First-principles data

According to a mean-field microkinetic model on RPBE//rev-vdW-DF2 (worse than guessing on published processes), thermal Rh ALD (Rh(C₂H₄)₂(acac) + B₂H₆) on Rh(111) (doses: 10 Pa for 2 s then 100 Pa for 10 s, with 5 s purges, acac: acetylacetonate) (remark: this model missed its lab check; the model has no sink for the precursor's carbon, so any that stays limits growth; saturation is unsure, as dense layers rebuild the surface; no growth of Rh, with solid B favoured; that may be false, as this functional puts deposition too far uphill) has a net Rh growth per cycle (100 °C) of 0.00 atoms/nm², a net Rh growth per cycle (200 °C) of 0.00 atoms/nm², a net Rh growth per cycle (300 °C) of 0.00 atoms/nm² and a net Rh growth per cycle (400 °C) of 0.00 atoms/nm².